DFT results

Task: estimate the r2SCAN+rVV10 result for rhombohedral Sb2Te3 (0001) (terminated by Te over Sb).
Answer: calculated gap at face 0.29 eV

Q: What does DFT (r2SCAN) give for the (001) surface of AgInP2O7 (space group P21/c) (ending in half a plane of O over half a plane of O, P, P, O, O, half a plane of O, half a plane of O, O, Ag, 2 In, Ag, O, 2 O, 2 O, O, O, P, P, P, P, O, O, 2 O, 2 O and O)?
A: The calculated gap at face is 2.02 eV.